First-principles data

| Compound | Symmetry | Case | Theory | min. optical phonon freq. at Γ (imag. as negative) [cm^-1] | Relative permittivity ε_r (electronic contribution, averaged over directions) | Directionally averaged long-wavelength refractive index | experiment |
|---|---|---|---|---|---|---|---|
| GaP | R-3m | -0.5% biaxial strain in the (11-20) plane | DFT (r2SCAN) | 75.62 | 10.92 | 3.305 | unstrained GaP (F-43m): electronic permittivity = 9.1 (optical dielectric constant), refractive index = 3.31 (visible) |